[LAK + Boltzmann transport] hexagonal close-packed Ru(11-20) with one H adsorbate per cell, periodic surface cell of 80 Å² (remark: the same calculation in r2SCAN missed its lab check): drift-momentum loss fraction 1 − p on electron scattering (specular = 0) = 0.705, excess resistivity × film thickness per surface, thick-film limit, mean over current directions = 5.41 μΩ cm nm, excess resistivity × film thickness per surface, thick-film limit, for current flow along [0001] = 2.79 μΩ cm nm, excess resistivity × film thickness per surface, thick-film limit, for current flow along [1-100] = 8.03 μΩ cm nm, cross section for diffuse scattering per defect = 4.7 Å², Δ(ρt) relative to the clean surface, per defect per nm² = 0.36 μΩ cm nm
[PBEsol with spin–orbit coupling + Boltzmann transport] fluorite AuAl2(110) roughened by 0.5 monolayer of its own atoms on random lattice sites, mean of 2 samples, 153 Å² surface cell (remark: the same calculation in r2SCAN missed its lab check on pure metals; the bare face reconstructs in this cell): drift-momentum loss fraction 1 − p on electron scattering (specular = 0) = 0.813, excess resistivity × film thickness per surface, thick-film limit, mean over current directions = 16.21 μΩ cm nm, excess resistivity × film thickness per surface, thick-film limit, for current flow along [1-10] = 18.34 μΩ cm nm, excess resistivity × film thickness per surface, thick-film limit, for current flow along [001] = 14.07 μΩ cm nm